DFT results

orthorhombic ScCeSe3 (space group Cmcm) by r2SCAN meta-GGA -> Sc-site V_zz -1.60 ×10²¹ V/m², η_Q(Sc) 0.26, magnitude of C_Q(Sc) 8.51 MHz, frequency of the uppermost Sc NQR line 1.81 MHz
trigonal ScLiCs2I6 (space group P-3m1) by r2SCAN+rVV10 -> bulk modulus B 14 GPa
orthorhombic Pd2Ba4Si21 (space group Ama2) by r2SCAN meta-GGA -> ΔE_f -0.3 eV atom⁻¹
monoclinic SnH5C2PO3 (space group Cc), 119Sn Mössbauer spectroscopy by r2SCAN+rVV10 -> Sn IS vs. CaSnO3 or SnO2 3.21 mm/s, nuclear quadrupole splitting of Sn 2.13 mm/s, Sn-site V_zz -25.6 ×10²¹ V/m², η_Q(Sn) 0.19
tetragonal MnBa2Ge2O7 (space group P-421m) by r2SCAN+U -> E_hull 0.0 meV atom⁻¹, density 4.85 g/cm³
monoclinic V2CsBr6 (space group C2/m) by r2SCAN+U+rVV10 -> magnitude of C_Q(V) 4.12 MHz, frequency of the uppermost V NQR line 0.882 MHz
triclinic PaCrBi2O6 (space group P1) by r2SCAN+U -> Cr-site μ_spin magnitude (incl. SOC) 2.62 μB
monoclinic C4H5N9Zn (space group P21/c) by r2SCAN+rVV10 -> distance between the nearest nitrogen and hydrogen atoms 1.02 Å, distance between the nearest carbon and hydrogen atoms 1.09 Å, smallest nitrogen–nitrogen separation d_min 1.29 Å, distance between the nearest carbon and nitrogen atoms 1.33 Å, distance between the nearest zinc and nitrogen atoms 1.98 Å
rhombohedral PtAg2F6 (space group R-3) by r2SCAN+rVV10 -> C15 8.7 GPa
monoclinic BiPbBS4 (space group P21) by r2SCAN+rVV10 -> m*_DOS (electrons) 0.86 mₑ, effective density of states in the conduction band at 300 K 2e+19 per cm³, E_CB2 − E_CB1 0.29 eV, hole effective mass 1.7 mₑ, density of states effective mass of holes 2.2 mₑ, effective density of states in the valence band at 300 K 8.4e+19 per cm³
MgRuAs (space group Pnma) by r2SCAN meta-GGA -> free-carrier plasma energy without interband screening 3.41 eV, lowest principal unscreened plasma frequency 2.76 eV, lowest plasmon energy 19.36 eV, solar absorptance of an opaque sample 51 %, visible light transmittance of a 10 nm film 28 %, hyperbolic window width 0.00 eV
BaSrSb2As2 (space group Pm) by r2SCAN+rVV10 -> hyperbolic window width 0.00 eV, ⟨ε_2^inter⟩ (800–2500 nm) 18
Rb2TlV2F7 (space group I4/mmm) by HSE06 hybrid DFT -> calculated bandgap 2.9 eV
monoclinic ThLi2Rb2S4 (space group C2/m) by HSE06 hybrid DFT -> calculated bandgap 3.4 eV
half-Heusler BiRhTi by r2SCAN+SOC -> SOC-induced split-off energy of the valence band 0.22 eV, magnitude of the valence-band spin splitting 0.00 meV, energy separation of the spin-split conduction bands 0.00 meV
triclinic C14H18N12NiO8 (space group P-1) by r2SCAN+rVV10 -> electron mass 9° off the [01−1] direction 5.0 mₑ, m_e* at 9° from the (100) plane normal 9.5 mₑ, electron mass 8° off the [011] direction 23 mₑ